Calculated properties

Task: estimate the r²SCAN+U result for MgGe2VO6 (space group R-3, #148).
Answer: maximum local magnetic moment 2.17 μ_B, magnetization 0.00 T and ferromagnetic stabilization energy relative to the lowest competing magnetic order -233 meV per magnetic atom

Q: What does r2SCAN give for Co2PdPt (space group P-6m2)?
A: The maximum local magnetic moment is 2.16 μ_B, the magnetization is 1.02 T, the unsigned degree of spin polarisation at EF is 68 % and the ferromagnetic stabilization energy relative to the lowest competing magnetic order is 148 meV per magnetic atom.

Task: estimate the r2SCAN result for Co8Ni5 (space group R-3m, #166).
Answer: maximum local magnetic moment 2.10 μ_B, magnetization 1.56 T, unsigned degree of spin polarisation at EF 54 % and ferromagnetic stabilization energy relative to the lowest competing magnetic order 40 meV per magnetic atom

Q: What does r²SCAN+U+rVV10 give for Zn3VO5 (space group P-1, #2)?
A: The maximum local magnetic moment is 0.72 μ_B, the magnetization is 0.00 T and the ferromagnetic stabilization energy relative to the lowest competing magnetic order is -1 meV per magnetic atom.

Task: estimate the r²SCAN+U result for Cu2FeAlO5 (space group P-1, #2).
Answer: maximum local magnetic moment 3.87 μ_B, magnetization 0.00 T and ferromagnetic stabilization energy relative to the lowest competing magnetic order -110 meV per magnetic atom

Q: What does r2SCAN give for Sr5Sn2Ge (space group I4/mcm, #140)?
A: The maximum local magnetic moment is 0.19 μ_B, the magnetization is 0.04 T, the unsigned degree of spin polarisation at EF is 78 % and the ferromagnetic stabilization energy relative to the lowest competing magnetic order is 13 meV per magnetic atom.

Q: What does r2SCAN give for MnPdPt (space group Pmmm, #47)?
A: The maximum local magnetic moment is 4.07 μ_B, the magnetization is 0.30 T, the unsigned degree of spin polarisation at EF is 3 % and the ferromagnetic stabilization energy relative to the lowest competing magnetic order is -135.5 meV per magnetic atom.

Q: What does r2SCAN give for Co3Cu5 (space group R-3m) (remark: the magnetic order is undecided)?
A: The maximum local magnetic moment is 1.95 μ_B, the magnetization is 0.71 T, the unsigned degree of spin polarisation at EF is 40 % and the ferromagnetic stabilization energy relative to the lowest competing magnetic order is 0.0 meV per magnetic atom.